Simulation summary

We ran PBEsol on Mg3ZrCu4 intermetallic (R-3m) and found that its ΔEf is -0.08 eV/atom. We ran PBEsol on barium indate (C2/m) and found that its ΔEf is -2.11 eV/atom. When W2SeTe3 (Pmc21) is calculated with PET-MAD-S 1.6 (machine-learned potential) (remark: doubtful: it includes the strain energy of another functional's geometry), the ΔEf is -0.20 eV/atom. When CrPt3 (P63/mmc) is calculated with PBEsol, the ΔEf is -0.21 eV/atom. When Rh4BiP3S4 (R3) is calculated with PBEsol, the ΔEf is -0.66 eV/atom. We ran WC on MgAg8Sn2 (C2/m) (remark: doubtful: it includes the strain energy of another functional's geometry) and found that its ΔEf is -0.07 eV/atom. When Mg2SiGeO6 (C2/m) is calculated with LDA, the ΔEf is -2.73 eV/atom. We ran HSE06 on BaPb4Te2S3 (Imm2) and found that its ΔEf is -0.80 eV/atom. We ran HSE06 on CsLiPbSe2 (C2/m) and found that its ΔEf is -1.04 eV/atom. We ran RPA@r²SCAN on CN (Pnnm) and found that its ΔEf is 0.45 eV/atom. We ran LDA on yttrium indium oxide (P63cm) (remark: doubtful: it includes the strain energy of another functional's geometry) and found that its ΔEf is -2.87 eV/atom. When Ta2RuCoNi4 intermetallic (Cmmm) is calculated with PBEsol, the ΔEf is -0.35 eV/atom. We ran SOGGA on PbGeSi3 (Imm2) and found that its ΔEf is 0.24 eV/atom. We ran rVV10 on a sheet of Ta2Te3 (P21/m) (1 layer) and found that its ΔEf is -0.09 eV/atom. We ran PBEsol on Ba5RhAu2 (Pbam) and found that its ΔEf is -0.44 eV/atom. When Mg3ZnO4 (magnesium zinc oxide) (Cm) is calculated with MS-PBEl (remark: doubtful: it includes the strain energy of another functional's geometry), the ΔEf is -2.30 eV/atom. When MgCd2Y3Au2Ag (Amm2) is calculated with LDA (remark: doubtful: it includes the strain energy of another functional's geometry), the ΔEf is -0.62 eV/atom. When Mg4ZnSTe3Se (P1) is calculated with r2SCAN, the ΔEf is -1.11 eV/atom. When Be4Sn4P4BiSb3 (P1) is calculated with r2SCAN, the ΔEf is -0.11 eV/atom. We ran PBEsol on In4AlN3P2 (R3m) and found that its ΔEf is -0.08 eV/atom. We ran r²SCAN+D4 on a sheet of AlB7N4P4 (Cm) (1 layer) (remark: doubtful: it includes the strain energy of another functional's geometry) and found that its ΔEf is -0.42 eV/atom. We ran vdW-DF3-opt1 on ScCuSSe (C2/m) (remark: doubtful: it includes the strain energy of another functional's geometry) and found that its ΔEf is -1.29 eV/atom. When La3Al3Ga2SnO14 (P321) is calculated with HSE06, the ΔEf is -2.93 eV/atom. When Bi5SbS4Te5 (Cm) is calculated with PET-OMat-S+D3(BJ) (machine-learned potential), the ΔEf is -0.27 eV/atom.